With PBEsol, with HSE06's band energies, we obtain for SiC in #136 (carriers: electrons) an acoustic phonon contribution to electron resistivity (to the nearest 5%) of 15 % and a HSE06 electron DOS effective mass of 0.57 m0.

With DFT (r2SCAN), we obtain for Mg2Fe3GeSi2N8 in #81 a mass per unit volume of 4.33 g/cm3, an E_compound − E_competing phases of 80 meV/atom, an atomization energy per atom of 4.99 eV atom⁻¹ and a total density of states (TDOS) at EF of 0.45 per eV per atom.

With DFT (r2SCAN), we obtain for Ti2B2C in #166 a line resistivity at 8 nm linewidth and 300 K (square cross-section, r2SCAN with any spin-orbit coupling correction) of 35.9 μΩ cm, an electron Drude lifetime τD at T = 300 K from r2SCAN, with spin–orbit correction if any of 42.5 fs, an electrical resistivity due to phonon scattering at 77 K in the Ziman approximation, using r2SCAN with any correction for spin-orbit interaction of 0.24 μΩ cm, a r2SCAN plasma energy including any spin-orbit correction of 3.68 eV, a phonon-limited TCR at 300 K (r2SCAN, including any SOC correction) of 0.553 % per K and a resistivity anisotropy ρ_max/ρ_min (r2SCAN, with any spin-orbit correction) of 1.01.

Calculations on Sr4Be2GeSi3O14 in Cm with hybrid DFT (HSE06) yield a calculated lowest direct bandgap of 6.52 eV.

With hybrid DFT (HSE06), we obtain for Na3Li2CaNbNiAs4 in #1 a calculated Eg of 1.0 eV.

Calculations on K3CuO3 in #2 with r2SCAN+U yield a shear modulus G of 17 GPa and a Young's modulus of elasticity of 45 GPa.

Calculations on a (0001)-oriented surface of Sn3Se4 in #166 with r2SCAN+rVV10 yield a work function φ of 5.3 eV.

Calculations on CdGeAs2 in #33 with r2SCAN+rVV10 yield a shear modulus G of 31 GPa and a Young's modulus of elasticity of 79 GPa. Experiment gives CdGeAs2 (I-42d) a shear modulus of 28 GPa and a Young's modulus of 76.2 GPa.

With phonons alone in r2SCAN, at 300 K, we obtain for LaZn2Si2 in #139 a r2SCAN electron mean free path at 300 K of 7.6 nm.

Calculations on alpha-Si3N4 in #159 with hybrid DFT (HSE06) yield a magnetization M of 0.0 Bohr magnetons per atom.

Calculations on Fe7Al6 in #2 with DFT (r2SCAN) yield a magnetization M of 0.0 Bohr magnetons per atom.

Calculations on NF3 in #160 with hybrid DFT (HSE06) yield a calculated lowest direct bandgap of 8.84 eV.

With DFT (r2SCAN), we obtain for Sr3TeO6 in P21/c a ΔHf of -2.6 eV atom⁻¹.

With hybrid DFT (HSE06), we obtain for CaSb2O4 in #12 a calculated lowest direct bandgap of 4.11 eV.

Calculations on Si2P2S in #44 with DFT (r2SCAN) yield a volume of 20 A^3/atom.

With DFT (r2SCAN), we obtain for CsKSb in R-3m a r2SCAN electronic dielectric constant of 6.25.

With r2SCANh, we obtain for PrNdW2N6 in #146 (remark: without LO-TO splitting) an ω_max(Γ) of 1008 cm⁻¹.

With DFT (r2SCAN), we obtain for MgPtIn in #216 a ⟨ε2^inter⟩ (λ = 800–2500 nm) of 25.9, a spectrally averaged (700–1350 nm) volume-normalised absorption of a small nanosphere in water of 2.6 μm² per μm³ and a spectrally averaged (400–700 nm) volume-normalised absorption of a small nanosphere in water of 31.2 μm² per μm³.

With DFT (r2SCAN), we obtain for YBC5 in #38 a ΔHf of -0.2 eV atom⁻¹.

With DFT (r2SCAN), we obtain for Li2CaAl in #225 a volume of 21 A^3/atom.

Calculations on the (211) surface of W3Mo in Pm-3n with r2SCAN+rVV10 yield a work function φ of 4.5 eV.

Calculations on SrMn2O3 in #71 with harmonic phonons (r2SCAN+U, with PBEsol+U's Born charges) yield a lowest ω_opt(Γ) (r2SCAN+U, < 0 if imaginary) of 94 cm⁻¹, a r2SCAN+U wavenumber of the highest optical mode at Γ excluding the non-analytical term of 556 cm⁻¹, a lowest phonon frequency at cell-doubling wave vectors (r2SCAN+U, negative if imaginary) of 60 cm⁻¹, a wavenumber of the largest imaginary mode at the r²SCAN+U level (written as negative, 0 if absent) of 0 cm⁻¹, a highest r2SCAN+U phonon frequency of 620 cm⁻¹ and a mean phonon wavenumber at the r²SCAN+U level of 262 cm⁻¹.

Calculations on Hf2Zr2CN3 in R-3m with DFT (r2SCAN) yield a C* (CIE L*C*h) of 51, a b* (yellowness/blueness) of 51, a lowest plasma energy ħω_p over all polarisations of 5.70 eV, a light transmittance τv of a layer of thickness 10 nm under daylight illumination of 74 %, a −Re(ε)/Im(ε) at a wavelength of 532 nm of 2.14 and a R at 532 nm of 70 %.

With DFT (r2SCAN), we obtain for Sr3GeN2 in P4/mbm a volume of 22 A^3/atom.

Calculations on PtSnSb2 in #2 with r2SCAN+rVV10 yield a volume of 26 A^3/atom.

With DFT (r2SCAN), we obtain for orthorhombic CaTiO3 a ΔHf of -3.5 eV atom⁻¹. Measurements on it find a formation enthalpy of -1660.6 kJ/mol (298 K).

Calculations on Ni3Rh8 in C2/m with DFT (r2SCAN) yield a maximum magnetic moment on an individual atom of 0.96 Bohr magnetons, a saturation magnetic polarisation Js of 0.00 T, an absolute spin polarisation at the Fermi level of 0.00 % and an energetic preference for ferromagnetism over the lowest-lying alternative ordering of -4 meV per magnetic atom.

Calculations on MgZn7Se8 in #216 with DFT (r2SCAN) yield a ΔHf of -0.9 eV atom⁻¹.

Calculations on the (11-20) surface of MgTiAs2O6 in P3m1 with DFT (r2SCAN) yield an IP of 6.5 eV.

Calculations on LiCo4GaO8 in P213 with r2SCAN+U yield a ΔHf of -1.5 eV atom⁻¹.

With DFT (r2SCAN), we obtain for Ag2CdGeTe4 in #119 a mass per unit volume of 7.30 g/cm3, an E_compound − E_competing phases of 111 meV/atom, an atomization energy per atom of 2.58 eV atom⁻¹ and a total density of states (TDOS) at EF of 0.45 per eV per atom.

Calculations on a (110)-oriented surface of Na2BaO in #129 with DFT (r2SCAN) yield a specific surface energy of 0.3 J m⁻².